Calculated properties

Within GGA-PBEsol, RbNaAg2Se2 (C2/m) is found to have a mean clamped-ion dielectric constant of 4.555 and an orientationally averaged refractive index in the long-wavelength limit of 2.134.
Cu2ZnSiS2Se2 (Fmm2) was studied in HLE16, where its mean clamped-ion dielectric constant equals 5.546 and its orientationally averaged refractive index in the long-wavelength limit equals 2.355.
InAl2As3 (Imm2) (+2% [001] uniaxial strain) was studied in GGA-PBEsol (remark: doubtful), where its mean clamped-ion dielectric constant equals 11.09 and its orientationally averaged refractive index in the long-wavelength limit equals 3.329.
Within N12, CFN (I4mm) is found to have a mean clamped-ion dielectric constant of 1.851, an orientationally averaged refractive index in the long-wavelength limit of 1.361 and a birefringence n∥ − n⊥ relative to the optic axis of 0.207.
Within AK13, BaMg2Si2O7 (C2/c) is found to have a mean clamped-ion dielectric constant of 2.555 and an orientationally averaged refractive index in the long-wavelength limit of 1.598.
Within AK13, K2UO4 (I4/mmm) (+1% biaxial strain in the (100) plane) is found to have a mean clamped-ion dielectric constant of 3.487 and an orientationally averaged refractive index in the long-wavelength limit of 1.867.
Cs4Au2PAs (Amm2) was studied in GGA-PBEsol (remark: doubtful), where its mean clamped-ion dielectric constant equals 7.544 and its orientationally averaged refractive index in the long-wavelength limit equals 2.747.
Within GGA-PBEsol, Rb2K2CdP2 (R-3m) (remark: doubtful) is found to have a mean clamped-ion dielectric constant of 5.077 and an orientationally averaged refractive index in the long-wavelength limit of 2.253.